First-principles data

According to PBEsol, ordered HgBe2S1.5Se1.5 (space group P3m1) has a formation enthalpy of -0.60 eV atom⁻¹. According to RPA@r2SCAN, zinc hafnium oxide (ZnHfO3) (space group R-3) has a formation enthalpy of -2.85 eV atom⁻¹. According to r2SCAN, ordered Ba0.25Sr0.5Ca0.25Se0.75S0.25 (space group Pm) has a formation enthalpy of -2.34 eV atom⁻¹. At the PET-OMAD-S (machine-learned potential) level, calcium lanthanum sulfide (CaLaS2) (space group P4/mmm) shows a formation enthalpy of -2.13 eV atom⁻¹. At the LDA level, Th2NPO (space group P3m1) shows a formation enthalpy of -2.56 eV atom⁻¹. According to MACE-MPA-0 (machine-learned potential), La2AgC (space group R-3m) has a formation enthalpy of -0.14 eV atom⁻¹. At the r2SCAN level, Rh3AuAl4 intermetallic (space group P4/mmm) shows a formation enthalpy of -0.94 eV atom⁻¹. At the MACE-MPA-0 (machine-learned potential) level, V2MoIr intermetallic (space group P4/mmm) shows a formation enthalpy of -0.34 eV atom⁻¹. According to PET-OMat-S (machine-learned potential), NaAsS2 (space group C2/c) has a formation enthalpy of -0.60 eV atom⁻¹. At the PBEsol level, HfV2C (space group Cmmm) shows a formation enthalpy of -0.38 eV atom⁻¹. At the PBEsol level, beryllium hydride (BeH2) (space group I-42d) shows a formation enthalpy of -0.05 eV atom⁻¹. Experimentally, BeH2 (phase not stated) has a formation enthalpy of -4.6 kcal/mol (298.15 K). At the MS2 level, Sc3AlO (space group Pmmm) shows a formation enthalpy of -1.44 eV atom⁻¹. At the HSE06 level, PtIr2 intermetallic (space group P-3m1) (remark: doubtful: it includes the strain energy of another functional's geometry) shows a formation enthalpy of 0.04 eV atom⁻¹. At the r2SCAN+D3(BJ) level, GaBNAs (space group P-6m2) shows a formation enthalpy of 0.05 eV atom⁻¹. At the PBEsol level, ordered Rb0.5Na0.5ZnSb (space group P-3m1) shows a formation enthalpy of -0.32 eV atom⁻¹. According to MS0, Ca2AlTaO6 (space group R-3) has a formation enthalpy of -3.26 eV atom⁻¹. According to GAM, ordered HgS0.25Se0.5Te0.25 (space group P-4m2) has a formation enthalpy of -0.02 eV atom⁻¹. At the LDA level, ZnHg4Se2Te3 (space group I-4m2) (remark: doubtful: it includes the strain energy of another functional's geometry) shows a formation enthalpy of -0.19 eV atom⁻¹. At the SevenNet-0 (machine-learned potential) level, strontium lanthanum bismuth sulfide (SrLaBiS) (space group R3m) shows a formation enthalpy of -1.51 eV atom⁻¹. According to r2SCAN, NaLa2TaO6 (space group R3) has a formation enthalpy of -3.32 eV atom⁻¹. At the PBEsol level, magnesium hafnium oxide (Mg2HfO4) (space group Pbam) (remark: doubtful) shows a formation enthalpy of -3.02 eV atom⁻¹. At the r2SCAN level, TiK2Cl2I4 (space group C2/m) shows a formation enthalpy of -1.62 eV atom⁻¹. At the HSE06 level, VAlGaInAs4 (space group Pm) shows a formation enthalpy of -0.43 eV atom⁻¹. According to N12, CaScGa intermetallic (space group P6_3/mmc) has a formation enthalpy of -0.33 eV atom⁻¹. According to r2SCAN, CaAg2La (space group Fm-3m) has a formation enthalpy of -0.30 eV atom⁻¹. According to MS-PBEl, gadolinium tin oxide (GdSnO) (space group P4/nmm) (remark: doubtful: it includes the strain energy of another functional's geometry) has a formation enthalpy of -2.15 eV atom⁻¹. At the LDA level, CdMnSn (space group P4/nmm) (remark: not the ground state; doubtful: it includes the strain energy of another functional's geometry) shows a formation enthalpy of 0.30 eV atom⁻¹. According to r2SCAN, Rb2BaPtO4 (space group I-4m2) has a formation enthalpy of -1.53 eV atom⁻¹. According to r2SCAN+rVV10, Ni8LiCu3 intermetallic (space group P-3m1) has a formation enthalpy of 0.04 eV atom⁻¹. According to vdW-DF, TaIrCu2 intermetallic (space group I4/mmm) has a formation enthalpy of -0.16 eV atom⁻¹. According to r2SCAN, manganese cobalt silicide (MnCoSi4) (space group P4/mmm) has a formation enthalpy of -0.23 eV atom⁻¹. According to r2SCAN+rVV10, cadmium molybdenum nitride (Cd3MoN4) (space group Pmn2_1) has a formation enthalpy of -0.08 eV atom⁻¹.